Calculated properties

gaseous CoEt(CO)3, name: tricarbonyl(ethyl)cobalt / G0W0@ωB97X-D3(BJ)//ωB97X-D3(BJ) (remark: not checked against measurements) / ionisation energy of occupied level 19, counted from the highest, degenerate levels grouped 24.7 eV / ionisation energy of occupied level 20, counted from the highest, degenerate levels grouped 34.7 eV
gaseous OsCl4, name: osmium tetrachloride / G0W0@ωB97X-D3(BJ)//ωB97X-D3(BJ) (remark: not checked against measurements; a ground state's spin is unsure) / ionisation energy of occupied level 19, counted from the highest, degenerate levels grouped 15.7 eV / ionisation energy of occupied level 20, counted from the highest, degenerate levels grouped 25.3 eV / ionisation energy of occupied level 21, counted from the highest, degenerate levels grouped 25.9 eV